Task: estimate the PET-OMat-S+D3(BJ) (machine-learned potential) result for Mg$_{5}$Zn$_{2}$Se$_{3}$Te$_{4}$ [R3m].
Answer: formation energy -0.8 eV/atom

Task: estimate the MS-PBEl result for LuCo$_{3}$CuC [P6/mmm] (remark: doubtful: it includes the strain energy of another functional's geometry).
Answer: formation energy -0.2 eV/atom

Q: What does DFT-LDA give for TlAuS2 [Cmcm] (remark: doubtful: it includes the strain energy of another functional's geometry)?
A: The formation energy is -0.1 eV/atom.

Task: estimate the r2SCAN meta-GGA result for CeNiPb [P6$_{3}$/mmc].
Answer: formation energy -0.4 eV/atom